First-principles data

Bi7 O32 Re1 V8 in No. 1 / DFT-r2SCAN (remark: the magnetic order is undecided) / magnetic moment: 0.1 μB per atom
Cu2 Si1 Te4 Zn1 in No. 82 / HSE06+D3 / magnetic moment: 0.0 μB per atom
Ge1 Hg7 Se32 Zn24 in No. 8 / DFT-HSE06 / magnetic moment: 0.0 μB per atom
Be2 Cu1 Ga1 Te4 in No. 121 / HSE06+D3 / magnetic moment: 0.0 μB per atom
Ag1 As3 Ge12 Si16 in No. 1 / DFT-r2SCAN / magnetic moment: 0.0 μB per atom
CaSnSe2 in I41/amd / DFT-r2SCAN / magnetic moment: 0.0 μB per atom
Au1 In3 in No. 86 / DFT-r2SCAN / magnetic moment: 0.0 μB per atom
O4 Sb2 Sr1 in No. 12 / r2SCAN+rVV10 / magnetic moment: 0.0 μB per atom
Li3MnNb4O12 in P1 / DFT-r2SCAN / magnetic moment: 0.2 μB per atom
Cr2 Li1 O8 Sc1 in No. 119 / r2SCAN+U / magnetic moment: 0.0 μB per atom
S1 Se1 W1 in No. 164 / optB88-vdW / magnetic moment: 0.0 μB per atom
NiIrGe2 in Pmc21 / DFT-r2SCAN / magnetic moment: 0.0 μB per atom
Sc4CP2 in Pbam / DFT-r2SCAN (remark: the magnetic order is undecided) / magnetic moment: 0.2 μB per atom
Ga1 Mg6 Sn2 in No. 71 / DFT-r2SCAN / magnetic moment: 0.0 μB per atom
C1 Nb4 Ni2 in No. 227 / DFT-r2SCAN / magnetic moment: 0.0 μB per atom
Ga4 O9 Sr3 in No. 2 / DFT-r2SCAN / magnetic moment: 0.0 μB per atom